{"formula": "tetragonal CoRu4V5", "sg": "P4/mmm", "case": "biaxial ε∥ = -2.25%, (001) plane", "xc": "SCAN+rVV10", "density of electronic states g(E) within roughly 0.2 eV on either side of the Fermi level [states/eV per atom]": 0.933, "spin polarisation near the Fermi level [%]": 60.60, "largest atomic spin magnetic moment [Bohr magnetons]": 1.551}
{"formula": "tetragonal TiRb2F5", "sg": "P4/mmm", "xc": "rMS-RPBEl", "density of electronic states g(E) within roughly 0.2 eV on either side of the Fermi level [states/eV per atom]": 0.277, "spin polarisation near the Fermi level [%]": 100, "largest atomic spin magnetic moment [Bohr magnetons]": 0.921}
{"formula": "tetragonal NiRu4", "sg": "I4/m", "xc": "PBEsol", "remark": "doubtful", "density of electronic states g(E) within roughly 0.2 eV on either side of the Fermi level [states/eV per atom]": 1.044}
{"formula": "rhombohedral Sn4SiC3", "sg": "R3m", "xc": "HSE06", "density of electronic states g(E) within roughly 0.2 eV on either side of the Fermi level [states/eV per atom]": 0.278}